Si in the symmetric tilt Σ3(112)/[1-10] GB of fcc Al, one segregated atom for every 0.78 nm² of boundary / r²SCAN (remark: not checked against measurements) / free-surface segregation energy from a substitutional site in bulk Al (negative if bound) (solute left where the cleavage finds it) -0.16 eV